DFT results

copper in place of an tantalum atom in amorphous Ni$_{50}$Ta$_{50}$, mean over sites | r2SCAN (remark: not checked against measurements; a learned potential made the glass; only 2 sites gave a value; sites were chosen for an easy hop of the host's atom) | binding energy to a neighbouring Ta vacancy (positive if they attract): -0.35 eV | barrier to hop into a neighbouring Ta vacancy: 0.37 eV
lanthanum in place of an tantalum atom in amorphous Ta$_4$N$_5$, mean over sites | RPBE on r²SCAN geometries (remark: not checked against measurements; a learned potential made the glass; some hops differ from the host atom's; only 2 sites gave a value; sites were chosen for an easy hop of the host's atom) | binding energy to a neighbouring Ta vacancy (positive if they attract): 0.43 eV | activation energy of the vacancy hop relative to Ta's own (barrier difference less binding): -0.15 eV
Sn on Ta's site in amorphous TaN, mean over sites | PBEsol on r²SCAN geometries (remark: not checked against measurements; a learned potential made the glass; some hops differ from the host atom's; only 1 site gave a value; sites were chosen for an easy hop of the host's atom) | binding energy to a neighbouring Ta vacancy (positive if they attract): 2.20 eV | activation energy of the vacancy hop relative to Ta's own (barrier difference less binding): -1.98 eV
aluminum in place of an tantalum atom in amorphous Ru$_{50}$Ta$_{50}$, mean over sites | RPBE on r²SCAN geometries (remark: not checked against measurements; a learned potential made the glass; only 1 site gave a value; sites were chosen for an easy hop of the host's atom) | binding energy to a neighbouring Ta vacancy (positive if they attract): 0.06 eV